Simulation summary

Task: estimate the r²SCAN result for an O atom (bonded to 1 In and 3 Zn; 3.57 Å from the defect) at interstitial H (charge -1; as a hydroxyl; nearest metals Zn at 2.5 Å, In at 2.6 Å, In at 2.8 Å, Zn at 2.8 Å and In at 3.5 Å) in non-crystalline In-Zn oxide of metal composition In:Zn = 1:1 (remark: not checked against measurements; a learned potential made the glass; it may ionize in a larger cell; metals trap two of the electrons, and in HSE06 such forms are almost never as stable as charge +1; includes a lasting rearrangement of the glass; without the cell's charged background, about 0.2 eV higher per unit of positive charge; with the core hole its sign may differ).
Answer: initial-state O 1s binding-energy shift (relative to its element's mean in the defect-free film) -0.15 eV and initial-state O 1s binding-energy shift (relative to the same atom without the defect) 0.21 eV

Task: estimate the r²SCAN result for an O atom (bonded to 1 Ga and 2 Zn; to 1 Ga and 3 Zn without the defect; 1.83 Å from the defect) at interstitial H (charge +1; as a hydroxyl; nearest metals Ga at 2.3 Å, Zn at 2.4 Å, Zn at 2.5 Å, Zn at 2.5 Å and Ga at 2.9 Å) in a-InGaZnO4 (low density, 5.53 g/cc) (remark: not checked against measurements; a learned potential made the glass; without the cell's charged background, about 0.2 eV higher per unit of positive charge; with the core hole its sign may differ).
Answer: initial-state O 1s binding-energy shift (relative to its element's mean in the defect-free film) -0.27 eV and initial-state O 1s binding-energy shift (relative to the same atom without the defect) -0.63 eV

Task: estimate the r²SCAN result for an O atom (bonded to 2 In and 2 Zn; 2.66 Å from the defect) at an O vacancy holding two H (charge 0; as two H on metals; the missing O was bonded to 3 In and 1 Zn; nearest metals Zn at 2.3 Å, In at 2.3 Å, In at 2.4 Å, In at 2.5 Å and In at 3.0 Å) in amorphous multicomponent oxide with In, Ga and Zn cations in a mole ratio of 1:3:6 (remark: not checked against measurements; a learned potential made the glass; with the core hole its sign may differ).
Answer: initial-state O 1s binding-energy shift (relative to its element's mean in the defect-free film) 0.02 eV and initial-state O 1s binding-energy shift (relative to the same atom without the defect) 0.28 eV

Q: What does r²SCAN give for an O atom (bonded to 4 Zn; 3.49 Å from the defect) at interstitial H (charge +1; as a hydroxyl; nearest metals Ga at 2.2 Å, Ga at 2.4 Å, Zn at 2.5 Å, Zn at 2.7 Å and Zn at 2.9 Å) in non-crystalline Ga-Zn oxide of metal composition Ga:Zn = 1:2 (remark: not checked against measurements; a learned potential made the glass; without the cell's charged background, about 0.2 eV higher per unit of positive charge; with the core hole its sign may differ)?
A: The initial-state O 1s binding-energy shift (relative to its element's mean in the defect-free film) is 0.16 eV and the initial-state O 1s binding-energy shift (relative to the same atom without the defect) is 0.08 eV.

Task: estimate the r²SCAN result for an O atom (bonded to 3 In and 1 Ga; 3.10 Å from the defect) at interstitial H (charge +1; as a hydroxyl; nearest metals Ga at 2.3 Å, In at 2.4 Å, Ga at 2.5 Å, In at 2.7 Å and Ga at 2.8 Å) in non-crystalline In-Ga oxide of metal composition In:Ga = 1:5 (remark: not checked against measurements; a learned potential made the glass; without the cell's charged background, about 0.2 eV higher per unit of positive charge; with the core hole its sign may differ).
Answer: initial-state O 1s binding-energy shift (relative to its element's mean in the defect-free film) 1.02 eV and initial-state O 1s binding-energy shift (relative to the same atom without the defect) 0.09 eV

Q: What does r²SCAN give for an O atom (of a hydroxyl; neighbours Ga at 1.96 Å (which has 3 O), Zn at 2.01 Å (5 O), Zn at 2.20 Å (4 O); H at 1.000 Å; 1.0 Å from the defect) at an O vacancy holding two H (charge +2; as one H on metal and a hydroxyl; the missing O was bonded to 2 Ga and 2 Zn; nearest metals Zn at 1.5 Å, Ga at 1.9 Å, Zn at 2.2 Å, Ga at 2.3 Å and Ga at 3.3 Å) in amorphous In-Ga-Zn oxide (In:Ga:Zn = 1:3:2) (remark: not checked against measurements; a learned potential made the glass; without the cell's charged background, about 0.2 eV higher per unit of positive charge; with the core hole its sign may differ)?
A: The initial-state O 1s binding-energy shift (relative to its element's mean in the defect-free film) is 1.20 eV and the initial-state O 1s binding-energy shift (relative to the same atom without the defect) is 0.90 eV.

Q: What does r²SCAN give for an O atom (bonded to 3 In and 1 Ga; 3.03 Å from the defect) at an O vacancy holding two H (charge 0; as two H on metals; the missing O was bonded to 2 In and 2 Ga; nearest metals Ga at 2.0 Å, Ga at 2.0 Å, In at 2.6 Å, In at 2.6 Å and Ga at 3.5 Å) in amorphous In-Ga oxide (In:Ga = 2:1) (remark: not checked against measurements; a learned potential made the glass; with the core hole its sign may differ)?
A: The initial-state O 1s binding-energy shift (relative to its element's mean in the defect-free film) is 0.11 eV and the initial-state O 1s binding-energy shift (relative to the same atom without the defect) is -0.04 eV.

Q: What does r²SCAN give for an O atom (bonded to 1 Ga and 3 Zn; 3.20 Å from the defect) at interstitial H (charge +1; as a hydroxyl; nearest metals Zn at 2.4 Å, Zn at 2.5 Å, Ga at 2.6 Å, Zn at 2.7 Å and Ga at 3.0 Å) in amorphous Ga-Zn oxide (Ga:Zn = 2:1) (remark: not checked against measurements; a learned potential made the glass; includes a lasting rearrangement of the glass; without the cell's charged background, about 0.2 eV higher per unit of positive charge; with the core hole its sign may differ)?
A: The initial-state O 1s binding-energy shift (relative to its element's mean in the defect-free film) is 0.43 eV and the initial-state O 1s binding-energy shift (relative to the same atom without the defect) is -0.12 eV.